With Stillinger-Weber (force field), we obtain for ZnCd3Se4 (space group Cm) a bulk modulus B0 of 57 GPa.
Calculations on TiNbN2 (space group P-6m2) with PET-OMat-S (machine-learned potential) yield a bulk modulus B0 of 281 GPa.
Calculations on AlGaIn2S6 (space group R3) with DFT (PBE) yield a bulk modulus B0 of 79 GPa.
With SevenNet-l3i5 (machine-learned potential), we obtain for SnYb3O (space group Pm-3m) a bulk modulus B0 of 67 GPa.
Calculations on RhRu3 (space group P-6m2) with DFT (PBE) yield a bulk modulus B0 of 296 GPa.
Calculations on Fe (space group Fm-3m) with DFT (PBEsol) yield a bulk modulus B0 of 278 GPa. Measurements on Fe (Im-3m) find a bulk modulus of 168.3 GPa (isothermal).
With DFT-LDA, we obtain for SiGe (space group P63/mmc) a bulk modulus B0 of 84 GPa.
Calculations on InAlO3 (space group R3) with MACE-MPA-0 (machine-learned potential) yield a bulk modulus B0 of 140 GPa.
With MACE-MPA-0+D3(BJ) (machine-learned potential), we obtain for BeHg4Te5 (space group Imm2) a bulk modulus B0 of 43 GPa.
With MACE-MPA-0 (machine-learned potential), we obtain for SrMn2O4 (space group C2/c) a bulk modulus B0 of 84 GPa.
With PET-OMat-S (machine-learned potential), we obtain for GdY (space group R-3m) (remark: not the ground state) a bulk modulus B0 of 34 GPa.
With PET-OMAD-S (machine-learned potential), we obtain for Pb2CGe (space group P-4m2) a bulk modulus B0 of 57 GPa.